DFT results

crystal	system	theory	remark	electromechanical coupling kt² [%]
wurtzite ZnO with Mg on 33.3% of the cation sites	(0001) film at +3% biaxial strain, one quasi-random Zn32Mg16O48 cell	LDA	not checked against measurements	31.1